First-principles data

| Compound | Theory | Remark | Induced surface stress Δσ_s [N/m] |
|---|---|---|---|
| ⅓ CH3 + ⅓ OH + ⅓ SiH3 on Si(111) at −3% strain | LDA | counted from the hydrogen-terminated face | 0.142 |
| Si-face 3C-SiC(111) terminated with 2/3 Br and 1/3 Cl under −2% strain | LDA | counted from the hydrogen-terminated face | -8.81 |